Within DFT (PBE), the point defect C_{i}^{0} in Mo1 N3 Nb2 (Cmcm) (36-atom cell, from the pure elements) (remark: doubtful: it includes the strain energy of another functional's geometry) is found to have a defect formation enthalpy ΔHf of 4.62 eV. Within DFT-LDA, the point defect V_{S}^{0} in Mo1 S1 Se1 (P-6m2) (24-atom cell, from the pure elements) (remark: doubtful: it includes the strain energy of another functional's geometry) is found to have a defect formation enthalpy ΔHf of 3.73 eV. Within DFT (PBE), the point defect V_{N}^{0} (site 1 of 6) in Al1 In5 N6 (P3m1) (36-atom cell, from the pure elements) is found to have a defect formation enthalpy ΔHf of 2.48 eV. Within PET-OMAD-S (machine-learned potential), a neutral Al vacancy (site 2 of 3) in TiTaAl6 (Cmmm) (under +1.5% of biaxial strain in the (001) plane ({110} on the underlying tetragonal axes), 32-atom cell, from the pure elements) is found to have a defect formation enthalpy ΔHf of 2.29 eV. Within DFT (PBE), the point defect V_{Pt}^{0} in O4 Os1 Pt1 (Cmmm) (24-atom cell, from the pure elements) is found to have a defect formation enthalpy ΔHf of 0.70 eV. Within DFT (PBEsol), the point defect V_{N}^{0} (next to 4 Mo and 2 W) in ordered W0.5Mo0.5N (Pmm2) (32-atom cell, from the pure elements) is found to have a defect formation enthalpy ΔHf of 0.38 eV. The point defect V_{H}^{0} in F2 H2 K1 Rb3 (I4/mmm) (32-atom cell, from the pure elements) was studied in SevenNet-l3i5 (machine-learned potential), where its defect formation enthalpy ΔHf equals 0.10 eV. A neutral Nb vacancy in Ta3Nb2C5 (C2/m) (30-atom cell, from the pure elements) was studied in r2SCAN meta-GGA, where its defect formation enthalpy ΔHf equals 3.63 eV.